crystal  symmetry  system  functional  remark  result
wurtzite GaN with Er on 50% of the cation sites  -  stress-free, one quasi-random Ga24Er24N48 cell  LDA  the same calculation in r2SCAN+rVV10 missed its lab check  optical dielectric constant normal to the c-axis 6.55; εzz^∞ (z ∥ c) 6.73
CaNi2As2  I4/mmm  r2SCAN structure  LAK + Boltzmann transport with a constant mean free path  the same calculation in r2SCAN missed its lab check  ordinary RH at 295 K (H ∥ a, low-field limit, negative if electron-like) 1.65 ×10⁻¹⁰ m³/C; 295 K low-field ordinary Hall coefficient (B along c, electrons negative, holes positive) -0.325 ×10⁻¹⁰ m³/C; directionally averaged low-field Hall coefficient R0 at T = 295 K 0.992 ×10⁻¹⁰ m³/C
CsCl-type IrAl(110) exposed to 7.9 hydrogen atoms per nm², deposited randomly, post-deposition annealed  -  mean of 2 samples, 101 Å² surface cell  PBEsol with spin–orbit coupling + Boltzmann transport  the same calculation in r2SCAN missed its lab check on pure metals; a wider cell would probably scatter more  complement of the specularity parameter, 1 - p (0 for specular scattering) 0.381; dρ/d(1/t) per surface in the thick-film limit, averaged over transport directions 16.52 μΩ cm nm; excess resistivity × film thickness per surface, thick-film limit, for current flow along [001] 11.95 μΩ cm nm; excess resistivity × film thickness per surface, thick-film limit, for current flow along [1-10] 20.96 μΩ cm nm
(0001) face of α-quartz SiO2 with 9.7 geminal silanols per nm², after 9.7 OH per nm² were substituted by Cl  -  removal of one surface atom as SiCl4(g), 1.44 nm² cell  r2SCAN+rVV10  not checked against measurements; a rebuilt layer, which a real surface needn't reach; an upper bound  lowest removal energy found among the sites, with any ligands supplied by the surface 0.38 eV
HP-LaPdSn  -  r2SCAN structure  LAK  -  Sharvin conductance per unit area through the (0001) plane 0.219 ×10¹⁵ S/m²; Sharvin conductance per unit area through the (10-10) plane 0.103 ×10¹⁵ S/m²; Sharvin conductance per unit area through the (11-20) plane 0.103 ×10¹⁵ S/m²; Sharvin conductance per unit area through the (10-11) plane 0.205 ×10¹⁵ S/m²
Ni2Si (dinickel silicide)  Pnma  F_{i} migration  r2SCAN+rVV10 on rescaled r2SCAN geometries  not checked against measurements  Em (3D diffusion, without ZPE) 0.76 eV; migration energy Em for three-dimensional diffusion including r2SCAN ZPE 0.73 eV
H interstitial near the interfaces of Hf0.5Zr0.5O2 on SiO2 on Si(001)  -  1.4 Å into the amorphous Hf0.5Zr0.5O2 from interface 3, the second interface of SiO2 with Hf0.5Zr0.5O2, bonded to 1 O at charge +1, bonded to 1 Hf + 1 Zr at charge -1, Fermi level at the VBM of Si, against H2 molecules  HISS  one site in one model; not checked against measurements  E_form(q = +1) -0.51 eV
CoSi2 (cobalt disilicide)  Fm-3m  free-standing (110) nanofilm (thickness 0.75 nm), 4 atomic layers, with 5 H atoms/nm² adsorbed in an ordered layer on the top face  PBEsol on rescaled r2SCAN geometries  this method missed its lab check on elements' work functions  average work function of the top and bottom surfaces 4.99 eV